Simulation summary

| crystal | symmetry | system | method | remark | electron affinity (EA) [eV] | experiment |
|---|---|---|---|---|---|---|
| GeBi2Te4 | R-3m, no. 166 | freestanding sheet, 2 layers thick | HSE03 | - | 4.2 | - |
| MgGeN2 | R3m, no. 160 | (11-20)-oriented surface, 4.8 Å slab | PBEsol | - | 4.4 | - |
| ordered InSe0.5S0.5 | R3m, no. 160 | freestanding sheet, 2 layers thick | HSE06@PBE | doubtful | 4.2 | - |
| 4H-ZnS | P63mc | (10-10) surface, 6.7 Å film | HSEsol | - | 3.4 | ZnS (cubic, F-43m): electron affinity = 3.9 eV (298 K) |
| SnPbSSe | R3m, no. 160 | (11-20)-oriented surface, 4.3 Å slab | r2SCAN+rVV10 | - | 3.3 | - |
| 1T-SnSe2 | - | freestanding sheet, 4 layers thick | r2SCAN+rVV10 | - | 5.4 | SnSe2 (P-3m1): electron affinity = 5.18 eV (n-type) |
| CrSBr | Pmmn, no. 59 | freestanding sheet, 1L | MS2 | - | 5.0 | - |
| β-Ge3N4 | P6_3/m, no. 176 | (0001)-oriented surface, 7.7 Å slab | PBE | - | 5.2 | - |